Computed values

Formula & Space group & System & Theory & Result \\
\hline
PdSrSb & - & thin (11-20)-oriented layer, thickness ≈ 9 Å, indices referred to the ordered cell, As substituted for the outermost Sb & DFT (PBEsol) & WF 3.65 eV \\
InTi6Sb2 & P-62m & Bi replacing Sb (Bi_Sb), 25% Bi doping & TM & electronic density of states near the Fermi level (within about 0.4 eV) 0.797 states/eV per atom \\